At the r²SCAN+rVV10 level, Mg2Sn(110)/Si(100), lattice match 4 shows a work of separation of 1.58 J/m², a shortest distance across of 2.63 Å and an interface dipole of -0.744 eV.